DFT results

crystal; symmetry; case; theory; electron mobility (μe) of the cell's absorber [cm2/V·s]; μp in the cell [cm2/V·s]
TlScZrSe₅; Cmcm, No. 63; light: sun, lifetime: 1, gap: HSE06, bands: semilocal; AMSET (on r2SCAN's bands); 12.2; 22.5
Sr₃Ga₂As₄; C2/c, No. 15; light: sun, lifetime: 1, gap: HSE06, bands: semilocal; AMSET (on r2SCAN's bands); 70.1; 77.6